Relaxed structures from a DFT study of Au on Si's site next to interstitial Cr in Si (Fd-3m)

They can include metastable forms, forms that only their symmetry keeps from distorting, and reference structures, such as a clean host or a free molecule. Many lattices were held, and may come from another functional. Learned potentials proposed many of the starting structures, and made any amorphous part.

A supercell with the defect (1 Au, 1 Cr and 215 Si atoms, charge +1, net moment 4 μB), relaxed in HSE06:
217
Lattice="16.3327 0 0 0 0 16.3327 0 -16.3327 0" pbc="T T T"
Si 0.683 -15.676 0.662
Si 11.573 -15.663 0.677
Si 6.137 -15.649 0.686
Si 3.406 -12.922 0.687
Si 8.849 -12.936 0.683
Si 14.292 -12.937 0.677
Si 0.676 -10.208 0.683
Si 6.12 -10.21 0.686
Si 11.564 -10.222 0.686
Si 3.397 -7.486 0.684
Si 8.835 -7.495 0.689
Si 14.277 -7.534 0.731
Si 0.664 -4.771 0.672
Si 6.127 -4.765 0.684
Si 11.529 -4.782 0.72
Si 14.289 -2.07 0.665
Si 3.408 -2.041 0.687
Si 8.852 -2.047 0.68
Si 4.768 -14.289 2.04
Si 10.21 -14.298 2.039
Si 15.653 -14.303 2.029
Si 2.041 -11.564 2.042
Si 7.486 -11.571 2.042
Si 12.929 -11.58 2.043
Si 10.205 -8.854 2.045
Si 4.759 -8.847 2.045
Si 2.035 -6.121 2.037
Si 7.48 -6.129 2.049
Si 4.769 -3.405 2.044
Si 15.651 -3.409 2.042
Si 2.043 -0.683 2.041
Si 7.493 -0.682 2.04
Si 12.937 -0.692 2.03
Si 15.648 -8.874 2.07
Si 12.919 -6.138 2.057
Si 10.185 -3.409 2.064
Si 8.849 -15.653 3.4
Si 14.291 -15.658 3.394
Si 3.405 -15.648 3.396
Si 0.682 -12.934 3.395
Si 6.126 -12.929 3.403
Si 11.566 -12.936 3.401
Si 3.4 -10.206 3.406
Si 8.844 -10.21 3.405
Si 14.284 -10.224 3.414
Si 0.677 -7.486 3.402
Si 6.119 -7.488 3.407
Si 11.561 -7.495 3.414
Si 3.4 -4.765 3.399
Si 8.834 -4.771 3.416
Si 14.286 -4.768 3.402
Si 0.678 -2.044 3.398
Si 6.129 -2.04 3.401
Si 11.57 -2.047 3.398
Si 2.048 -14.285 4.757
Si 7.489 -14.29 4.761
Si 12.932 -14.293 4.756
Si 4.764 -11.565 4.764
Si 10.207 -11.571 4.764
Si 15.653 -11.566 4.761
Si 12.926 -8.855 4.769
Si 2.039 -8.843 4.763
Si 7.483 -8.847 4.766
Si 4.76 -6.122 4.764
Si 10.201 -6.129 4.77
Si 15.648 -6.126 4.763
Si 2.042 -3.401 4.758
Si 7.485 -3.4 4.765
Si 12.928 -3.406 4.762
Si 4.769 -0.674 4.756
Si 10.209 -0.682 4.756
Si 15.654 -0.68 4.756
Si 0.683 -15.647 6.11
Si 6.128 -15.648 6.121
Si 11.564 -15.649 6.113
Si 3.403 -12.922 6.123
Si 8.846 -12.929 6.124
Si 14.285 -12.913 6.105
Si 0.68 -10.198 6.129
Si 6.124 -10.206 6.126
Si 11.564 -10.209 6.129
Si 3.402 -7.488 6.122
Si 8.843 -7.488 6.131
Si 14.287 -7.486 6.123
Si 0.679 -4.759 6.118
Si 6.135 -4.768 6.115
Si 11.566 -4.765 6.122
Si 3.406 -2.037 6.111
Si 8.849 -2.04 6.12
Si 14.291 -2.039 6.116
Si 15.669 -14.249 7.443
Si 4.771 -14.28 7.479
Si 10.21 -14.289 7.482
Si 2.045 -11.556 7.486
Si 7.486 -11.565 7.485
Si 12.931 -11.565 7.486
Si 4.762 -8.841 7.488
Si 10.205 -8.847 7.491
Si 15.645 -8.834 7.497
Si 2.03 -6.127 7.478
Si 7.486 -6.122 7.49
Si 12.921 -6.131 7.481
Si 4.793 -3.382 7.456
Si 10.205 -3.405 7.481
Si 15.642 -3.408 7.481
Si 2.056 -0.663 7.471
Si 7.494 -0.673 7.481
Si 12.918 -0.685 7.468
Si 3.412 -15.642 8.837
Si 8.853 -15.648 8.844
Si 14.246 -15.56 8.753
Si 0.682 -12.915 8.843
Si 6.126 -12.922 8.847
Si 11.562 -12.922 8.844
Si 3.4 -10.193 8.849
Si 8.844 -10.206 8.849
Si 6.127 -7.488 8.848
Si 3.473 -4.8 8.777
Si 8.851 -4.765 8.849
Si 14.276 -4.764 8.836
Si 0.682 -2.027 8.811
Si 6.139 -2.037 8.844
Si 11.563 -2.041 8.842
Si 14.288 -10.203 8.852
Si 0.675 -7.465 8.869
Si 11.566 -7.486 8.853
Si 2.123 -3.447 10.127
Si 15.58 -0.573 10.095
Si 2.056 -14.277 10.193
Si 7.493 -14.285 10.202
Si 12.921 -14.277 10.214
Si 4.763 -11.556 10.205
Si 10.207 -11.564 10.209
Si 15.652 -11.563 10.209
Si 2.031 -8.836 10.218
Si 7.486 -8.843 10.211
Si 12.929 -8.842 10.215
Si 4.772 -6.127 10.22
Si 10.212 -6.121 10.214
Si 15.618 -6.091 10.238
Si 7.492 -3.401 10.208
Si 12.926 -3.407 10.2
Si 4.779 -0.663 10.193
Si 10.209 -0.683 10.207
Si 0.721 -4.735 11.531
Si 14.32 -2.011 11.471
Si 11.587 -15.675 11.566
Si 0.687 -15.615 11.562
Si 6.14 -15.647 11.567
Si 3.406 -12.915 11.567
Si 8.854 -12.933 11.568
Si 14.292 -12.924 11.569
Si 0.674 -10.203 11.576
Si 6.12 -10.199 11.57
Si 11.566 -10.208 11.574
Si 3.382 -7.466 11.575
Si 8.848 -7.486 11.573
Si 14.273 -7.48 11.596
Si 6.132 -4.759 11.571
Si 11.578 -4.77 11.586
Cr 0.669 -1.992 11.579
Si 3.439 -2.027 11.567
Si 8.852 -2.044 11.571
Si 10.22 -14.302 12.93
Si 15.644 -14.288 12.938
Si 4.806 -14.249 12.913
Si 2.041 -11.563 12.93
Si 7.488 -11.566 12.929
Si 12.929 -11.569 12.933
Si 10.179 -8.874 12.935
Si 4.753 -8.834 12.937
Si 15.645 -8.846 12.937
Si 7.486 -6.126 12.934
Si 4.769 -3.408 12.941
Si 10.208 -3.409 12.932
Si 7.493 -0.68 12.929
Si 12.963 -0.717 12.931
Si 12.864 -6.181 12.968
Si 2.014 -6.092 12.964
Si 2.155 -0.574 13.001
Au 15.496 -3.525 13.087
Si 8.856 -15.658 14.291
Si 14.295 -15.665 14.287
Si 3.496 -15.56 14.336
Si 0.681 -12.924 14.29
Si 6.144 -12.913 14.297
Si 11.573 -12.937 14.291
Si 3.398 -10.203 14.295
Si 8.836 -10.224 14.298
Si 14.285 -10.209 14.297
Si 0.654 -7.48 14.309
Si 6.127 -7.487 14.295
Si 11.519 -7.534 14.305
Si 3.414 -4.764 14.306
Si 8.848 -4.768 14.296
Si 11.585 -2.069 14.293
Si 0.78 -2.012 14.261
Si 6.133 -2.039 14.291
Si 14.173 -4.914 14.41
Si 10.219 -0.692 15.646
Si 15.651 -0.718 15.618
Si 2.036 -14.277 15.661
Si 7.494 -14.293 15.65
Si 12.932 -14.301 15.651
Si 4.763 -11.565 15.652
Si 10.207 -11.58 15.654
Si 15.649 -11.569 15.654
Si 7.481 -8.855 15.657
Si 12.918 -8.859 15.664
Si 2.035 -8.842 15.653
Si 15.615 -6.181 15.718
Si 4.769 -6.132 15.662
Si 10.193 -6.138 15.664
Si 2.05 -3.408 15.657
Si 7.488 -3.406 15.654
Si 12.883 -3.443 15.699
Si 4.781 -0.685 15.664
